First-principles data

Sr2NbMoO6 (space group P2_1/c) / r2SCAN+U / mean Bader basin volume (Sr) 16.0 Å³ / mean Bader basin volume (Nb) 8.8 Å³ / mean Bader basin volume (Mo) 11.8 Å³ / mean Bader basin volume (O) 13.1 Å³
Sc11Pt4Ga9 (space group Cmmm) / r²SCAN / mean Bader basin volume (Sc) 11.6 Å³ / mean Bader basin volume (Pt) 25.2 Å³ / mean Bader basin volume (Ga) 24.0 Å³